DFT results

gaseous antimony trihydride (SbH3), Sb atom (bonded to 3 H), molecule in isolation
functional: r2SCAN+rVV10
antimony–hydrogen bond length: 1.71 Å